DFT results

r2SCAN+rVV10 gives the (100) face of monoclinic Ga7AlSb4As4 (No. 3) a surface energy γ of 1.0 J m-2.

r²SCAN predicts that CrMoO4 (Cmmm) has an atomic volume of 10 A^3/atom.

r²SCAN predicts that tetragonal Ac5HgCI (No. 107) (remark: the magnetic order is undecided) has a maximum local moment m_max of 0.09 μB, a magnetisation μ0M of 0.03 T and a magnitude of the spin polarisation P at the Fermi energy of 17 %.

r²SCAN predicts that monoclinic ZnGa2SnN4 (No. 7) has a lattice thermal conductivity along the a axis at 300 K from the Boltzmann transport equation with r2SCAN of 60.64 W/mK, a κL along b at 300 K (r2SCAN, phonon BTE) of 59.75 W/mK, a lattice thermal conductivity along the c axis at 300 K (BTE, r2SCAN) of 66.58 W/mK, a Λ at κ_cum/κL = 0.5 (r2SCAN phonon BTE, 300 K) of 496.6 nm, a directionally averaged lattice thermal conductivity κl at 300 K for a monoisotopic composition (Peierls–Boltzmann equation, r2SCAN) of 68.11 W/mK and a proportion of heat-carrying phonon scattering due to four-phonon interactions in an r2SCAN BTE calculation at 300 K of 3.8 %.

r²SCAN gives ZnTi4N5 (I4/m) a rigidity modulus of 181 GPa and a tensile modulus of 445 GPa.

r2SCAN+rVV10 predicts that rhombohedral Ti2Ta3 (No. 166) has a total magnetic moment per atom of 0.0 μ_B/atom.

HSE gives monoclinic Pb2SnGeTe4 (No. 8) a computed Eg (direct) of 0.93 eV and an energy above the lowest-energy combination of other phases of 26 meV/atom.

r²SCAN gives LiCa4InAs4 (P21) a computed Eg (direct) of 1.57 eV.

GGA-PBEsol predicts that cubic RbKTa2O6 (No. 225) has a total magnetic moment per atom of 0.0 μ_B/atom.

r2SCAN+U predicts that tetragonal CaThV2O8 (No. 82) has a rigidity modulus of 55 GPa and a tensile modulus of 144 GPa.

r²SCAN gives monoclinic ZnGaGeN3 (No. 4) a density ρ of 6.08 g/cm³, an energy above the lowest-energy combination of other phases of 14 meV/atom and a cohesive energy (E_coh) of 4.16 eV per atom.

r2SCAN+rVV10 gives the (210) surface of BiIrTe (P213) a surface energy γ of 1.2 J m-2.